Relaxed structures from a DFT study of the ligand transfer F* + AlCl(CH3)2 → CH3* + AlFCl(CH3), which hands CH3 to a top Mg atom (originally bonded to 5 F; already with 1 CH3 in place of as many F) on MgF2(110)

They can include metastable forms and reference structures, such as a clean host or a free molecule. Learned potentials proposed many of the starting structures, and made any amorphous part.

A slab (CF95H3Mg48), relaxed in r2SCAN+rVV10 with the first 40 atoms held:
147
Lattice="13.0206 0 0 6.5103 12.1487 0 0 0 25" pbc="T T F"
F 0.002 -0.001 6
F 6.512 -0.001 6
F 6.512 3.036 6
F 13.023 3.036 6
F 6.512 6.074 6
F 13.022 6.073 6
F 6.512 9.111 6
F 13.022 9.111 6
Mg 6.51 1.518 7.135
Mg 13.02 1.518 7.135
Mg 6.51 4.555 7.135
Mg 13.02 4.555 7.135
Mg 6.51 7.592 7.135
Mg 13.02 7.592 7.135
Mg 6.51 10.629 7.135
Mg 13.02 10.629 7.135
F 2.028 1.517 7.167
F 4.482 1.518 7.162
F 8.538 1.517 7.167
F 10.992 1.518 7.162
F 4.481 4.555 7.162
F 8.538 4.554 7.167
F 10.992 4.554 7.162
F 15.048 4.555 7.167
F 4.481 7.592 7.162
F 8.538 7.591 7.167
F 10.992 7.591 7.162
F 15.048 7.592 7.167
F 8.538 10.629 7.167
F 10.992 10.629 7.162
F 15.048 10.629 7.167
F 17.503 10.629 7.162
Mg 3.255 -0.001 7.346
Mg 9.765 -0.001 7.346
Mg 3.255 3.036 7.346
Mg 9.765 3.036 7.346
Mg 3.255 6.074 7.346
Mg 9.765 6.073 7.346
Mg 9.765 9.11 7.346
Mg 16.275 9.111 7.346
F 6.501 3.037 8.546
F 6.496 6.074 8.549
F 13.006 9.11 8.549
F 13.011 12.147 8.546
F 13.009 3.037 8.551
F 13.008 6.072 8.55
F 6.497 9.112 8.55
F 19.52 12.147 8.55
F 3.284 0.002 9.266
F 3.284 3.034 9.266
F 9.799 3.037 9.257
F 3.276 6.066 9.26
F 9.797 6.075 9.257
F 9.786 9.118 9.259
F 16.307 9.108 9.257
F 16.309 12.147 9.257
Mg 0.027 0.002 10.531
F 1.315 1.518 10.484
F 7.828 1.518 10.484
Mg 9.781 1.518 10.529
Mg 6.536 3.039 10.523
Mg 13.048 3.034 10.532
Mg 3.26 4.548 10.546
F 7.825 4.566 10.483
Mg 9.778 4.557 10.53
F 14.326 4.56 10.505
Mg 6.52 6.073 10.532
Mg 13.031 6.075 10.531
F 7.816 7.594 10.504
Mg 9.772 7.596 10.528
F 14.327 7.592 10.504
Mg 16.282 7.588 10.53
Mg 6.52 9.11 10.532
Mg 13.03 9.112 10.532
F 7.815 10.624 10.506
Mg 9.77 10.636 10.545
F 14.335 10.617 10.483
Mg 16.288 10.626 10.529
Mg 13.047 12.145 10.523
Mg 3.275 1.518 10.553
F 5.233 1.518 10.567
F 11.741 1.518 10.576
F 5.221 4.547 10.57
F 11.738 4.545 10.576
F 5.22 7.591 10.557
F 11.73 7.592 10.556
F 11.73 10.638 10.57
F 18.248 10.64 10.574
F 3.175 0.001 11.83
F 3.177 3.034 11.83
F 9.742 3.038 11.801
F 9.746 6.078 11.802
F 16.258 6.075 11.806
F 9.752 9.108 11.804
F 16.262 9.108 11.804
F 16.25 12.145 11.8
F 0.123 0.041 12.53
F 13.148 2.997 12.531
F 6.658 3.068 12.492
F 6.574 6.08 12.515
F 13.08 6.072 12.515
F 6.563 9.114 12.515
F 13.081 9.105 12.514
F 13.172 12.116 12.492
F 4.61 1.512 13.511
Mg 9.783 3.047 13.711
Mg 3.267 6.061 13.717
Mg 9.786 6.083 13.714
Mg 9.783 9.122 13.715
Mg 16.303 9.102 13.716
Mg 16.284 12.137 13.709
Mg 3.342 0.029 13.76
F 10.997 1.512 13.803
Mg 3.35 3.006 13.76
F 4.525 4.571 13.835
F 11.022 4.567 13.807
F 11.034 10.617 13.839
F 17.533 10.626 13.824
Mg 6.557 1.517 13.865
Mg 12.974 1.52 13.932
Mg 6.542 4.558 13.924
Mg 13.054 4.561 13.922
F 4.507 7.582 13.872
Mg 6.534 7.591 13.934
F 8.563 7.6 13.931
F 11.017 7.599 13.869
Mg 13.044 7.594 13.933
F 15.074 7.587 13.933
Mg 6.547 10.626 13.924
F 8.572 10.645 13.94
Mg 13.051 10.626 13.924
F 8.57 1.52 13.965
F 15.082 4.531 13.952
F 8.572 4.56 13.973
F 15.081 10.619 13.968
F 6.439 0.019 15.028
F 6.425 3.016 15.027
F 12.861 3.046 15.054
F 6.516 6.071 15.068
F 13.015 6.071 15.065
F 6.505 9.114 15.065
F 13.021 9.113 15.068
F 19.427 12.147 15.055
C 2.444 1.529 15.2
H 2.799 0.622 15.729
H 1.472 1.672 15.666
H 3.063 2.277 15.739

A slab (AlC3ClF95H9Mg48), relaxed in r2SCAN+rVV10 with the first 40 atoms held:
157
Lattice="13.0206 0 0 6.5103 12.1487 0 0 0 25" pbc="T T F"
F 0.002 -0.001 6
F 6.512 -0.001 6
F 6.512 3.036 6
F 13.023 3.036 6
F 6.512 6.074 6
F 13.022 6.073 6
F 6.512 9.111 6
F 13.022 9.111 6
Mg 6.51 1.518 7.135
Mg 13.02 1.518 7.135
Mg 6.51 4.555 7.135
Mg 13.02 4.555 7.135
Mg 6.51 7.592 7.135
Mg 13.02 7.592 7.135
Mg 6.51 10.629 7.135
Mg 13.02 10.629 7.135
F 2.028 1.517 7.167
F 4.482 1.518 7.162
F 8.538 1.517 7.167
F 10.992 1.518 7.162
F 4.481 4.555 7.162
F 8.538 4.554 7.167
F 10.992 4.554 7.162
F 15.048 4.555 7.167
F 4.481 7.592 7.162
F 8.538 7.591 7.167
F 10.992 7.591 7.162
F 15.048 7.592 7.167
F 8.538 10.629 7.167
F 10.992 10.629 7.162
F 15.048 10.629 7.167
F 17.503 10.629 7.162
Mg 3.255 -0.001 7.346
Mg 9.765 -0.001 7.346
Mg 3.255 3.036 7.346
Mg 9.765 3.036 7.346
Mg 3.255 6.074 7.346
Mg 9.765 6.073 7.346
Mg 9.765 9.11 7.346
Mg 16.275 9.111 7.346
F 13.007 -0.001 8.547
F 6.5 3.038 8.543
F 13.01 3.043 8.545
F 6.494 6.074 8.549
F 6.496 9.112 8.549
F 13.007 9.105 8.542
F 13.009 12.146 8.542
F 13.008 6.072 8.553
F 3.286 0.002 9.264
F 3.276 3.034 9.267
F 9.808 3.055 9.261
F 3.267 6.066 9.26
F 9.807 6.074 9.274
F 9.795 9.101 9.264
F 16.3 9.109 9.258
F 16.312 12.146 9.255
Mg 6.535 0.002 10.516
F 1.316 1.511 10.469
F 7.827 1.518 10.471
Mg 9.781 1.52 10.517
Mg 6.538 3.041 10.518
Mg 13.049 3.025 10.511
Mg 3.261 4.547 10.542
F 7.823 4.567 10.492
F 14.322 4.565 10.517
Mg 6.52 6.073 10.531
Mg 13.03 6.076 10.526
F 5.216 7.594 10.547
F 7.816 7.591 10.51
F 14.324 7.588 10.511
Mg 16.283 7.59 10.525
Mg 6.523 9.107 10.529
Mg 13.032 9.121 10.507
F 7.815 10.624 10.495
Mg 9.77 10.633 10.535
F 14.336 10.625 10.469
Mg 16.288 10.627 10.531
Mg 6.537 12.145 10.527
Mg 3.274 1.516 10.554
F 5.229 1.52 10.561
F 11.744 1.514 10.569
F 5.216 4.545 10.559
F 11.75 4.548 10.607
Mg 9.778 4.57 10.577
Mg 9.772 7.584 10.571
F 11.741 7.59 10.585
F 11.733 10.641 10.559
F 18.246 10.637 10.573
F 3.176 -0.001 11.827
F 3.163 3.038 11.835
F 9.743 3.013 11.794
F 16.256 6.076 11.803
F 9.753 9.13 11.801
F 16.244 9.102 11.808
F 16.252 12.147 11.796
F 9.754 6.082 11.863
F 0.131 0.033 12.527
F 13.19 2.969 12.502
F 6.633 3.053 12.482
F 6.531 6.081 12.504
F 6.556 9.12 12.509
F 13.119 9.134 12.481
F 13.167 12.123 12.486
F 13.123 6.079 12.562
F 4.599 1.512 13.52
Mg 9.785 3.05 13.704
F 11.073 4.533 13.699
Mg 3.309 6.064 13.707
Mg 9.781 9.116 13.713
Mg 16.295 9.105 13.72
Mg 16.296 12.145 13.706
Mg 3.346 0.02 13.758
F 11.01 1.521 13.805
Mg 3.339 3.003 13.764
Mg 13.059 4.51 13.814
F 4.517 4.555 13.833
F 11.064 7.626 13.782
Mg 13.048 7.646 13.829
F 11.043 10.61 13.84
F 17.53 10.624 13.809
Mg 6.557 1.526 13.863
Mg 12.988 1.496 13.926
F 8.556 4.528 13.875
Mg 6.551 4.554 13.911
Mg 9.791 6.076 13.863
F 4.502 7.598 13.867
Mg 6.546 7.59 13.925
F 8.556 7.624 13.877
Mg 6.545 10.615 13.922
F 8.574 10.649 13.948
Mg 13.057 10.65 13.911
F 8.574 1.516 13.96
F 15.066 4.575 13.973
F 15.062 7.555 13.961
F 15.083 10.629 13.968
F 6.432 0.026 15.027
F 6.421 3.019 15.023
F 12.919 3.057 15.007
F 6.5 6.067 15.048
F 13.061 9.103 15.019
F 6.49 9.109 15.061
F 19.395 12.133 15.055
C 2.431 1.516 15.201
F 12.918 6.071 15.162
H 2.961 0.695 15.728
H 1.456 1.481 15.68
H 2.901 2.367 15.737
Cl 10.046 5.947 16.313
Al 12.238 6.057 16.886
H 12.1 8.622 17.23
H 12.291 3.513 17.362
H 13.871 4.225 17.623
C 12.797 4.403 17.738
C 12.582 7.775 17.718
H 13.651 8.007 17.762
H 12.606 4.468 18.814
H 12.228 7.739 18.754

A slab (AlC3ClF95H9Mg48), relaxed in r2SCAN+rVV10 with the first 40 atoms held:
157
Lattice="13.0206 0 0 6.5103 12.1487 0 0 0 25" pbc="T T F"
F 0.002 -0.001 6
F 6.512 -0.001 6
F 6.512 3.036 6
F 13.023 3.036 6
F 6.512 6.074 6
F 13.022 6.073 6
F 6.512 9.111 6
F 13.022 9.111 6
Mg 6.51 1.518 7.135
Mg 13.02 1.518 7.135
Mg 6.51 4.555 7.135
Mg 13.02 4.555 7.135
Mg 6.51 7.592 7.135
Mg 13.02 7.592 7.135
Mg 6.51 10.629 7.135
Mg 13.02 10.629 7.135
F 2.028 1.517 7.167
F 4.482 1.518 7.162
F 8.538 1.517 7.167
F 10.992 1.518 7.162
F 4.481 4.555 7.162
F 8.538 4.554 7.167
F 10.992 4.554 7.162
F 15.048 4.555 7.167
F 4.481 7.592 7.162
F 8.538 7.591 7.167
F 10.992 7.591 7.162
F 15.048 7.592 7.167
F 8.538 10.629 7.167
F 10.992 10.629 7.162
F 15.048 10.629 7.167
F 17.503 10.629 7.162
Mg 3.255 -0.001 7.346
Mg 9.765 -0.001 7.346
Mg 3.255 3.036 7.346
Mg 9.765 3.036 7.346
Mg 3.255 6.074 7.346
Mg 9.765 6.073 7.346
Mg 9.765 9.11 7.346
Mg 16.275 9.111 7.346
F 6.501 0.005 8.538
F 6.504 3.036 8.549
F 13.013 3.036 8.55
F 6.497 6.069 8.542
F 13.01 6.071 8.548
F 6.503 9.112 8.546
F 13.011 9.11 8.545
F 19.522 12.147 8.549
F 3.284 0.003 9.268
F 9.783 0.016 9.261
F 3.284 3.033 9.266
F 9.778 3.036 9.274
F 3.275 6.064 9.261
F 9.781 6.061 9.261
F 9.777 9.121 9.258
F 16.299 9.105 9.254
Mg 0.019 0.004 10.53
F 1.315 1.516 10.485
Mg 3.269 1.517 10.549
F 7.812 1.521 10.53
Mg 6.528 3.041 10.519
Mg 13.041 3.033 10.532
Mg 3.254 4.547 10.543
F 7.81 4.564 10.524
F 14.325 4.561 10.508
Mg 6.512 6.082 10.507
Mg 13.022 6.072 10.53
F 5.216 7.601 10.531
F 7.812 7.595 10.5
Mg 9.77 7.597 10.519
F 11.729 7.595 10.538
F 14.327 7.584 10.508
Mg 16.28 7.586 10.531
Mg 6.521 9.115 10.525
Mg 13.03 9.105 10.527
F 7.816 10.631 10.511
Mg 9.769 10.638 10.55
F 11.726 10.628 10.542
F 14.33 10.615 10.475
Mg 16.287 10.626 10.516
Mg 13.039 12.135 10.495
F 5.23 1.521 10.568
Mg 9.777 1.53 10.576
F 11.738 1.518 10.575
F 5.217 4.543 10.563
Mg 9.774 4.548 10.571
F 11.736 4.543 10.569
F 18.247 10.638 10.559
F 3.204 0.013 11.843
F 3.182 3.031 11.831
F 3.269 6.066 11.814
F 9.761 6.103 11.796
F 9.75 9.111 11.805
F 16.256 9.105 11.797
F 16.259 12.117 11.791
F 9.746 3.045 11.856
F 0.126 0.033 12.527
F 13.159 2.993 12.522
F 6.572 3.074 12.533
F 6.504 6.109 12.48
F 13.065 6.078 12.51
F 6.56 9.119 12.509
F 13.073 9.099 12.509
F 13.096 12.079 12.455
F 4.615 1.569 13.582
Mg 3.284 6.058 13.728
Mg 9.798 6.083 13.709
Mg 9.765 9.121 13.717
Mg 16.283 9.102 13.709
Mg 16.295 12.135 13.703
Mg 3.353 0.031 13.777
Mg 6.561 1.467 13.75
F 8.515 1.472 13.786
F 10.991 1.5 13.75
Mg 3.264 2.999 13.76
Mg 6.537 4.611 13.822
F 8.518 4.61 13.818
F 11.026 4.582 13.793
F 17.525 10.606 13.814
Mg 12.938 1.513 13.923
Mg 9.768 3.048 13.852
F 4.527 4.511 13.916
Mg 13.035 4.561 13.921
F 15.075 4.556 13.923
F 4.502 7.591 13.878
Mg 6.526 7.613 13.919
F 8.55 7.594 13.915
F 11.011 7.611 13.883
Mg 13.04 7.586 13.933
F 15.073 7.577 13.918
Mg 6.536 10.63 13.921
F 11.028 10.609 13.854
Mg 13.042 10.607 13.913
F 8.567 10.658 13.945
F 15.067 10.627 13.952
F 6.414 0.039 14.977
F 12.955 3.033 15.039
F 6.479 6.064 15.018
F 6.659 3.021 15.141
F 13.026 6.07 15.064
F 6.518 9.118 15.063
F 13.038 9.108 15.065
F 19.359 12.14 15.051
C 2.434 1.491 15.215
H 1.469 1.26 15.658
H 2.697 2.426 15.747
H 3.114 0.797 15.755
Cl 9.569 2.963 16.298
Al 7.363 3.009 16.856
H 7.284 0.444 17.239
H 7.446 5.573 17.241
H 5.788 1.204 17.744
C 6.875 1.337 17.711
C 6.966 4.71 17.7
H 5.892 4.921 17.713
H 7.289 4.665 18.745
H 7.217 1.355 18.751

A slab (AlC3ClF95H9Mg48), relaxed in r2SCAN+rVV10 with the first 40 atoms held:
157
Lattice="13.0206 0 0 6.5103 12.1487 0 0 0 25" pbc="T T F"
F 0.002 -0.001 6
F 6.512 -0.001 6
F 6.512 3.036 6
F 13.023 3.036 6
F 6.512 6.074 6
F 13.022 6.073 6
F 6.512 9.111 6
F 13.022 9.111 6
Mg 6.51 1.518 7.135
Mg 13.02 1.518 7.135
Mg 6.51 4.555 7.135
Mg 13.02 4.555 7.135
Mg 6.51 7.592 7.135
Mg 13.02 7.592 7.135
Mg 6.51 10.629 7.135
Mg 13.02 10.629 7.135
F 2.028 1.517 7.167
F 4.482 1.518 7.162
F 8.538 1.517 7.167
F 10.992 1.518 7.162
F 4.481 4.555 7.162
F 8.538 4.554 7.167
F 10.992 4.554 7.162
F 15.048 4.555 7.167
F 4.481 7.592 7.162
F 8.538 7.591 7.167
F 10.992 7.591 7.162
F 15.048 7.592 7.167
F 8.538 10.629 7.167
F 10.992 10.629 7.162
F 15.048 10.629 7.167
F 17.503 10.629 7.162
Mg 3.255 -0.001 7.346
Mg 9.765 -0.001 7.346
Mg 3.255 3.036 7.346
Mg 9.765 3.036 7.346
Mg 3.255 6.074 7.346
Mg 9.765 6.073 7.346
Mg 9.765 9.11 7.346
Mg 16.275 9.111 7.346
F 6.496 0.003 8.544
F 6.503 3.036 8.544
F 13.007 3.036 8.548
F 6.498 6.069 8.534
F 13.005 6.07 8.549
F 6.495 9.116 8.545
F 13.005 9.114 8.549
F 19.515 12.144 8.548
F 3.295 0.003 9.265
F 3.296 3.048 9.277
F 9.791 3.036 9.256
F 3.287 6.049 9.273
F 9.792 6.077 9.257
F 9.795 9.123 9.26
F 16.307 9.106 9.258
F 16.306 12.143 9.259
Mg 0.025 0.002 10.529
F 1.311 1.509 10.469
Mg 3.269 1.522 10.547
F 7.825 1.514 10.485
Mg 9.782 1.514 10.526
Mg 6.539 3.033 10.509
Mg 13.05 3.032 10.528
F 7.822 4.56 10.488
Mg 9.781 4.561 10.524
F 14.327 4.558 10.519
Mg 6.525 6.087 10.487
Mg 13.034 6.073 10.531
F 5.225 7.599 10.544
F 7.825 7.606 10.464
Mg 9.776 7.602 10.53
F 14.324 7.591 10.493
Mg 16.28 7.577 10.539
Mg 6.524 9.116 10.522
Mg 13.035 9.107 10.534
F 7.82 10.63 10.499
Mg 9.775 10.638 10.546
F 14.332 10.622 10.482
Mg 16.286 10.622 10.534
Mg 13.044 12.139 10.512
F 5.239 1.522 10.587
F 11.737 1.513 10.571
Mg 3.265 4.548 10.618
F 5.239 4.543 10.592
F 11.735 4.544 10.566
F 11.73 7.595 10.554
F 11.735 10.634 10.574
F 18.247 10.641 10.581
F 3.209 0.005 11.829
F 9.721 0.002 11.807
F 9.729 3.04 11.792
F 9.742 6.079 11.805
F 16.253 6.11 11.841
F 9.75 9.114 11.814
F 16.239 9.104 11.798
F 3.154 2.979 11.85
F 6.659 6.138 12.446
F 0.139 0.029 12.529
F 6.723 3.021 12.523
F 13.108 2.987 12.514
F 13.043 6.086 12.508
F 6.594 9.116 12.504
F 13.099 9.108 12.521
F 13.158 12.117 12.49
F 4.608 4.519 13.458
F 4.626 1.559 13.627
Mg 9.81 3.051 13.694
Mg 6.561 4.616 13.719
Mg 9.807 6.093 13.717
Mg 9.789 9.137 13.728
Mg 16.288 9.073 13.708
Mg 16.314 12.128 13.719
Mg 3.325 0.048 13.753
Mg 6.574 1.484 13.816
F 10.998 1.522 13.764
Mg 3.318 3.045 13.819
F 15.064 4.547 13.806
F 11.021 4.569 13.816
Mg 3.345 6.016 13.813
F 4.538 7.589 13.846
F 17.527 10.585 13.763
Mg 12.989 1.508 13.926
Mg 13.063 4.558 13.898
Mg 6.548 7.615 13.911
F 11.027 7.616 13.869
Mg 13.067 7.58 13.943
Mg 6.531 10.621 13.91
F 11.04 10.645 13.86
Mg 13.061 10.615 13.933
F 8.57 1.544 14.012
F 8.565 4.549 13.955
F 8.576 7.6 13.956
F 15.097 7.554 13.972
F 15.087 10.623 13.977
F 8.566 10.654 13.953
F 6.504 0.037 15.027
F 12.904 3.039 15.034
F 6.486 6.029 14.966
F 19.234 12.121 15.038
C 2.308 1.445 15.125
F 6.366 3.117 15.107
F 12.999 6.052 15.059
F 6.519 9.115 15.062
F 13.027 9.108 15.074
H 1.406 0.994 15.542
H 2.314 2.413 15.648
H 3.093 0.921 15.709
Cl 3.833 4.591 16.22
H 5.171 0.914 16.786
Al 5.719 3.446 16.808
H 7.124 5.546 17.274
C 5.125 1.728 17.513
H 8.022 4.082 17.692
C 7.032 4.552 17.712
H 4.107 1.774 17.909
H 5.773 1.427 18.343
H 6.776 4.675 18.769

A slab (C2F94H6Mg48), relaxed in r2SCAN+rVV10 with the first 40 atoms held:
150
Lattice="13.0206 0 0 6.5103 12.1487 0 0 0 25" pbc="T T F"
F 0.002 -0.001 6
F 6.512 -0.001 6
F 6.512 3.036 6
F 13.023 3.036 6
F 6.512 6.074 6
F 13.022 6.073 6
F 6.512 9.111 6
F 13.022 9.111 6
Mg 6.51 1.518 7.135
Mg 13.02 1.518 7.135
Mg 6.51 4.555 7.135
Mg 13.02 4.555 7.135
Mg 6.51 7.592 7.135
Mg 13.02 7.592 7.135
Mg 6.51 10.629 7.135
Mg 13.02 10.629 7.135
F 2.028 1.517 7.167
F 4.482 1.518 7.162
F 8.538 1.517 7.167
F 10.992 1.518 7.162
F 4.481 4.555 7.162
F 8.538 4.554 7.167
F 10.992 4.554 7.162
F 15.048 4.555 7.167
F 4.481 7.592 7.162
F 8.538 7.591 7.167
F 10.992 7.591 7.162
F 15.048 7.592 7.167
F 8.538 10.629 7.167
F 10.992 10.629 7.162
F 15.048 10.629 7.167
F 17.503 10.629 7.162
Mg 3.255 -0.001 7.346
Mg 9.765 -0.001 7.346
Mg 3.255 3.036 7.346
Mg 9.765 3.036 7.346
Mg 3.255 6.074 7.346
Mg 9.765 6.073 7.346
Mg 9.765 9.11 7.346
Mg 16.275 9.111 7.346
F 6.501 -0.001 8.549
F 6.501 3.037 8.55
F 6.498 9.111 8.549
F 13.006 9.11 8.549
F 13.009 3.036 8.55
F 6.495 6.073 8.553
F 13.007 6.072 8.55
F 19.519 12.147 8.55
F 3.287 0.002 9.265
F 9.798 -0.001 9.256
F 3.284 3.033 9.265
F 9.8 3.037 9.256
F 3.278 6.066 9.259
F 9.796 6.076 9.257
F 9.787 9.116 9.26
F 16.308 9.109 9.256
Mg 0.028 0.001 10.531
Mg 6.537 -0.001 10.53
F 1.315 1.517 10.482
F 7.829 1.522 10.489
Mg 9.782 1.518 10.528
Mg 6.537 3.039 10.532
Mg 13.048 3.033 10.531
Mg 3.259 4.548 10.543
F 7.825 4.563 10.488
Mg 9.779 4.558 10.527
F 14.325 4.561 10.503
Mg 6.52 6.069 10.54
Mg 13.03 6.076 10.531
F 7.817 7.59 10.506
Mg 9.772 7.595 10.53
F 14.327 7.591 10.5
Mg 16.283 7.588 10.527
Mg 6.522 9.108 10.527
Mg 13.032 9.112 10.53
F 7.816 10.624 10.5
Mg 9.771 10.635 10.543
F 14.335 10.62 10.484
Mg 16.289 10.627 10.528
Mg 3.275 1.518 10.553
F 5.233 1.521 10.571
F 11.742 1.517 10.578
F 5.22 4.542 10.575
F 11.738 4.544 10.575
F 5.221 7.591 10.559
F 11.73 7.594 10.557
F 11.732 10.638 10.572
F 18.249 10.639 10.575
F 3.174 -0.001 11.827
F 3.169 3.036 11.827
F 9.742 3.04 11.798
F 9.752 6.074 11.804
F 16.261 6.075 11.803
F 9.747 9.109 11.805
F 16.254 9.106 11.8
F 16.256 12.146 11.797
F 0.132 0.036 12.532
F 13.146 2.995 12.529
F 6.663 3.072 12.52
F 6.575 6.065 12.52
F 13.075 6.073 12.515
F 6.576 9.113 12.509
F 13.089 9.105 12.512
F 13.171 12.129 12.498
F 4.606 1.525 13.493
Mg 9.782 3.046 13.704
Mg 3.276 6.063 13.713
Mg 9.796 6.081 13.715
Mg 9.778 9.123 13.715
Mg 16.295 9.101 13.711
Mg 16.3 12.136 13.705
Mg 3.357 0.028 13.754
F 11.004 1.524 13.799
Mg 3.337 3.005 13.756
F 4.522 4.565 13.846
F 11.03 4.557 13.819
F 11.036 10.61 13.825
F 17.535 10.614 13.799
Mg 12.981 1.512 13.931
Mg 6.552 1.557 13.9
F 15.084 4.542 13.939
Mg 13.061 4.558 13.922
F 4.508 7.587 13.86
Mg 6.536 7.587 13.916
F 8.566 7.596 13.927
F 11.019 7.603 13.871
Mg 13.045 7.596 13.933
F 15.075 7.583 13.935
Mg 6.545 10.62 13.919
Mg 13.054 10.634 13.913
F 8.578 1.512 13.961
Mg 6.54 4.522 13.966
F 8.58 4.561 13.989
F 15.085 10.627 13.973
F 8.574 10.655 13.957
F 6.411 0.018 15.025
F 12.934 3.034 15.054
F 6.51 6.085 15.066
F 13.011 6.07 15.064
F 6.508 9.107 15.056
F 13.028 9.12 15.062
F 19.355 12.134 15.053
C 2.437 1.498 15.19
H 1.479 1.253 15.646
C 6.381 2.991 15.616
H 3.128 0.817 15.731
H 2.682 2.44 15.716
H 5.406 2.639 15.985
H 7.098 2.331 16.121
H 6.517 3.945 16.142
